SevenNet-l3i5+D3(BJ) (machine-learned potential) predicts that Cs2CdZnO3 (Pc) (+1% biaxial strain in the (100) plane) has an E$_{strain}$ of 1.225 meV atom⁻¹ and an average in-plane normal stress (+ tensile, − compressive) of 1.005 GPa.

rev-vdW-DF2 gives SnGeTe$_4$ (P$\bar{3}$m1) an atomic volume of 29.6 Å^3/atom.

GGA-PBEsol gives CO$_2$ (P2$_1$3) a calculated band gap E$_g$ of 4.16 eV.

r2SCAN+D3(BJ) gives TiPtSe$_4$ (P2/m) (at p = 4 GPa) an atomic volume of 20.1 Å^3/atom.

GGA-PBEsol predicts that Ti2Ni2Cu2Al9 (P3m1) has a N(E) within ~0.4 eV of E$_F$ of 0.471 states/eV per atom, a polycrystalline shear modulus in the Voigt-Reuss-Hill approximation of 63.64 GPa, a Young's modulus (Voigt–Reuss–Hill average) of 160.8 GPa, an elastic stiffness constant C$_{11}$ of 194.9 GPa, an elastic stiffness constant C$_{12}$ of 83.27 GPa and an elastic stiffness constant C$_{13}$ of 61.23 GPa.

GGA-PBE predicts that Pb2SnNbO6 (P4/mmm) has a N(E) within ~0.2 eV of E$_F$ of 0.342 states/eV per atom.

DFT-LDA predicts that AgAlTe$_2$ (R$\bar{3}$m) (using the AuAlTe$_2$ cell parameters) has a N(E) within ~0.2 eV of E$_F$ of 0.348 states/eV per atom and a Fermi velocity averaged over the Fermi surface of 5.535 10⁵ m/s.

GGA-PBE gives Al$_2$NP (P3m1) (remark: without LO-TO splitting) a highest-frequency Γ mode without LO–TO splitting of 712 1/cm.

GGA-PBEsol predicts that Hf3Ni2Si3 (Cmcm) has a N(E) within ~0.4 eV of E$_F$ of 0.491 states/eV per atom.

GGA-PBEsol gives LiAgF$_2$ (R$\bar{3}$m) a calculated minimum direct energy gap of 3.102 eV.

DFT-LDA predicts that In$_2$GaPAs$_2$ (Cm) has a K$_0$ of 66 GPa.

TASK gives cubic SrZrO$_3$ (Pm$\bar{3}$m) (remark: doubtful) a directionally averaged hole effective mass (harmonic mean) of 1.081 m_e.

GGA-PBE gives LiMg$_6$FeO$_8$ (P4/mmm) a calculated band gap E$_g$ of 0.00 eV.

PET-OMAD-S+D3(BJ) (machine-learned potential) predicts that chalcopyrite AgGaS$_2$ (-1% (001) biaxial strain) has an E$_{strain}$ of 0.879 meV atom⁻¹ and an average in-plane normal stress (+ tensile, − compressive) of -0.690 GPa.

HSE06@PBE gives HfSiO4 (C2/m) a calculated band gap E$_g$ of 6.79 eV. Experiment gives HfSiO4 (amorphous) a band gap of 6.0 eV.

MS2 gives Pb$_2$SnI$_6$ (P3m1) (+4.5% (0001) biaxial strain, out-of-plane dimension fixed) an effective mass of electrons of 0.46 m_e.